DFT results

We ran DFT (r2SCAN) on Ca2Pd7InP3 (I-4m2) and found that its atomic volume is 17.2 Å³/atom. We ran r²SCAN+rVV10 on C26H31NO4 (P1) and found that its electron mass 6° off the [1−10] direction is 6.8 m_e, its electron mass 20° off the [110] direction is 10 m_e and its m_e* at 5° from c is 12 m_e. We ran DFT (r2SCAN) on Mg4Rh2Bi5 (P2/m) and found that its mean Bader effective charge Q_B of Mg is 1.55 e, its mean Bader effective charge Q_B of Rh is -1.89 e and its mean Bader effective charge Q_B of Bi is -0.48 e. When Ni2S (C2/c) is calculated with DFT (r2SCAN), the atomic volume is 12.9 Å³/atom. We ran DFT (r2SCAN) on Li3Ta12O31 (Pm) and found that its atomic volume is 12.8 Å³/atom. When K3(SeO4)F (I4/mcm) is calculated with hybrid DFT (HSE06), the theoretical smallest direct band-gap energy E_g,dir is 6.33 eV and the theoretical E_g^SOC is 6.22 eV. When Ba2Mg4Sn3Ge (P-4m2) is calculated with DFT (r2SCAN), the ρ_calc is 4.70 g cm⁻³. When Rb2AgPbCl6 (P21/c) is calculated with r²SCAN+rVV10, the plasma frequency ω_p is 2.11 eV, the rms Fermi velocity ⟨v_F²⟩^(1/2) is 5.67 ×10⁵ m/s, the electrical resistivity times electron MFP is 64.1 ×10⁻¹⁶ Ω m², the minimum plasma energy ħω_p is 1.91 eV, the plasma frequency along the direction where it is highest is 2.32 eV and the resistivity × MFP along the best axis is 57.1 ×10⁻¹⁶ Ω m². We ran r²SCAN+U on Ra2CeNbO6 (C2/m) and found that its ΔE_hull is 0.0 meV atom⁻¹ and its ρ_calc is 7.84 g cm⁻³. We ran DFT (r2SCAN) on KHf2(AsO4)3 (R-3c) and found that its average Bader volume per K atom is 21.6 Å^3, its average Bader volume per Hf atom is 9.9 Å^3, its average Bader volume per As atom is 7.8 Å^3 and its average Bader volume per O atom is 17.7 Å^3. When SrMg3Cu8 (R3m) is calculated with DFT (r2SCAN), the second-order elastic constant C11 is 143 GPa, the second-order elastic constant C12 is 68.8 GPa, the second-order elastic constant C13 is 56.0 GPa, the second-order elastic constant C33 is 116 GPa, the second-order elastic constant C44 is 30.2 GPa and the second-order elastic constant C14 is -5.7 GPa. When PbMg3Cl8 (R-3m) is calculated with r²SCAN shifted to the HSE06 gap+SOC, the static refractive index n(0) is 1.82, the ε_inf is 3.32, the index of refraction at 589 nm is 1.86, the Δn(λ → ∞) is 0.072, the Δn at 589 nm is 0.080 and the Abbe number V_d is 28. When Rb2AmCl6 (I4/m) is calculated with r²SCAN+rVV10, the atomic volume is 29.9 Å³/atom. We ran DFT (r2SCAN) on Ti2Ta2Mo (C2/m) and found that its plasma frequency ω_p is 4.73 eV, its rms Fermi velocity ⟨v_F²⟩^(1/2) is 3.68 ×10⁵ m/s, its electrical resistivity times electron MFP is 8.60 ×10⁻¹⁶ Ω m², its minimum plasma energy ħω_p is 3.84 eV, its plasma frequency along the direction where it is highest is 5.93 eV and its resistivity × MFP along the best axis is 5.36 ×10⁻¹⁶ Ω m². We ran r²SCAN+rVV10 on C9H10O4 (P-1) and found that its electron effective mass m_n* (density of states) is 7.0 m_e, its effective density of states for electrons at room temperature is 4.7e+20 cm^-3, its energy separation between the two lowest conduction bands is 0.01 eV, its hole effective mass m_h* is 5.4 m_e, its m_h* (DOS) is 7.4 m_e and its effective valence band density of states (300 K) is 5e+20 cm^-3. We ran DFT (r2SCAN) on Sc4RuIn (C2/c) and found that its mean Bader effective charge Q_B of Sc is 1.27 e, its mean Bader effective charge Q_B of Ru is -2.75 e and its mean Bader effective charge Q_B of In is -2.32 e. When BaIrPdGa2 (P4/nmm) is calculated with DFT (r2SCAN), the mean Bader effective charge Q_B of Ba is 1.27 e, the mean Bader effective charge Q_B of Ir is -1.33 e, the mean Bader effective charge Q_B of Pd is -0.68 e and the mean Bader effective charge Q_B of Ga is 0.37 e. We ran DFT (r2SCAN) on Ca6Al2Bi (Immm) and found that its PDOS(E_F) of calcium 3d orbitals per eV per atom of Ca is 0.50, its PDOS(E_F) of aluminum 3p orbitals per eV per atom of Al is 0.65, its PDOS(E_F) of bismuth 6s orbitals per eV per atom of Bi is 0.014 and its PDOS(E_F) of bismuth 6p orbitals per eV per atom of Bi is 0.13. When La2Ni4PtAs3 (P-4m2) is calculated with DFT (r2SCAN), the Pt 5d electron count per atom (filled states) is 9.1, the Pt 5d-band center vs. E_F (occupied states) is -3.28 eV, the As 4s electron count per atom (filled states) is 1.6, the As 4s-band center vs. E_F (occupied states) is -11.75 eV, the As 4p electron count per atom (filled states) is 3.8 and the As 4p-band center vs. E_F (occupied states) is -4.08 eV. We ran DFT (r2SCAN) on ordered Sc3.5Ga1.5N (Cmmm) and found that its Im ε_inter at ħω = 0.5 eV is 27, its Im ε_inter at ħω = 0.75 eV is 15, its Im ε_inter at ħω = 1 eV is 13, its Im ε_inter at ħω = 1.25 eV is 17, its Im ε_inter at ħω = 1.5 eV is 20 and its Im ε_inter at ħω = 2 eV is 22. When Mn3FeS4 (P-43m) is calculated with DFT (r2SCAN), the effective valence band density of states (300 K) is 1.6e+20 cm^-3, the separation of the two highest valence bands in the VBM spin channel is 0.77 eV and the energy offset to the valence-band maximum of the other spin channel is 0.77 eV. When K2Te2O5 (P21/c) is calculated with DFT (r2SCAN), the linear pressure coefficient of E_g is -55.5 meV/GPa, the theoretical volume deformation potential of the band gap a_V is 1.76 eV, the theoretical hydrostatic deformation potential of the lowest direct gap (dE/d ln V) is 1.56 eV and the bulk modulus (K) is 31.7 GPa. When La3YCu4 (P4/mmm) is calculated with DFT (r2SCAN), the shear modulus μ is 24.0 GPa, the Young modulus is 63.6 GPa, the Poisson ratio (ν) is 0.33, the ρ_calc is 6.77 g cm⁻³, the bulk modulus (K) is 60.6 GPa and the Ranganathan–Ostoja-Starzewski anisotropy index is 0.02. When Ti6Nb3Pd (P21/m) is calculated with DFT (r2SCAN), the atomic volume is 17.1 Å³/atom.